Computed values

compound	theory	remark	result
Au_W in free-standing monolayer 2H-WS2	r2SCAN+rVV10	not checked against measurements	ΔEf(q = 0) with μ_Au from fcc Au and μ_W from bcc W 6.95 eV
an adatom of Te on free-standing monolayer 2H-MoS2	HSE06	not checked against measurements	neutral-state formation energy with the Te chemical potential set to elemental solid Te 1.50 eV
Se_Te in free-standing monolayer 2H-MoTe2	r2SCAN+rVV10	a lower bound, as the guest's own compounds aren't counted; not checked against measurements	defect formation energy in the neutral charge state, Mo-rich limit, elemental solid Se reference -0.96 eV; defect formation energy in the neutral charge state, Te-rich limit, elemental solid Se reference -0.63 eV
vacancy–impurity complex Ga_B–V_N in 2D h-BN (free-standing monolayer)	rev-vdW-DF2	not checked against measurements	formation energy when neutral (from solid Ga, α-B and N2 gas) 8.18 eV
Al_Se in free-standing monolayer 2H-MoSe2	rev-vdW-DF2	not checked against measurements	formation energy when neutral (from fcc Al and solid Se) 3.29 eV
Na on W's site in free-standing monolayer 2H-WSe2	HSE06	a lower bound, as the guest's own compounds aren't counted; not checked against measurements	ΔEf, neutral charge state, W-rich, Na supplied by bcc Na 4.58 eV; ΔEf, neutral charge state, Se-rich, Na supplied by bcc Na 2.63 eV